Computed values

| compound | symmetry | case | measured | method | remark | result |
|---|---|---|---|---|---|---|
| lithium selenate (Li2SeO4) | P4122 | - | Li2SeO4 (R-3): formation enthalpy = -1127.7 kJ/mol (single crystal, 298.15 K, solution calorimetry) | DFT-LDA | doubtful: it includes the strain energy of another functional's geometry | formation energy -1.58 eV/atom |
| Sr4BiTe3 | Pm-3m | neutral Bi on the Sr site (next to 6 Te), 32 atoms/cell | - | DFT (PBEsol) | - | density of states within about 0.4 eV of the Fermi level 0.437 states/eV per atom |
| ScTiCo2 | Fm-3m | (110) surface plane, film thickness 4.3 Å | - | optPBE-vdW | - | magnetic moment 0.00 μB/atom |
| Al2Si2O7 | P21/c | (010) surface plane, film thickness 9.3 Å | - | MS0 | - | electron affinity 3.22 eV |
| tantalum hemicarbide (Ta2C) | P-31m | (10-10) surface plane, film thickness 17.1 Å | - | DFT-LDA | - | work function 3.37 eV |
| TaNiSi | R-3m | - | - | HSEsol | - | density of states within about 0.2 eV of the Fermi level 0.393 states/eV per atom |
| ordered GaTe0.5Se0.5 | - | neutral Ga on the Te site in a sheet, 32-atom supercell, elemental reference states | - | HSE06 hybrid DFT | - | formation energy 2.56 eV |
| Ta2WMo2 | Fmm2 | (010) surface plane, film thickness 6.8 Å | - | MS0 | doubtful: it includes the strain energy of another functional's geometry | surface energy 3.07 J/m2 |
| TeSe2 | C2 | freestanding sheet, thickness of 2 layers | - | rVV10 | - | ionization potential 5.28 eV |
| CoVO4 | C2/m | Sn replacing vanadium, 1 out of 6 | - | r2SCAN+rVV10 | doubtful: it includes the strain energy of another functional's geometry | substitution energy 5.67 eV |
| α-UO3 | P-3m1 | neutral He interstitial, 36-atom cell | - | DFT (PBEsol) | - | largest shift of a host atom 0.116 Å |
| Ni3Sb2As2 | P21/c | - | - | r2SCAN+rVV10 | - | density of states within about 0.4 eV of the Fermi level 0.479 states/eV per atom |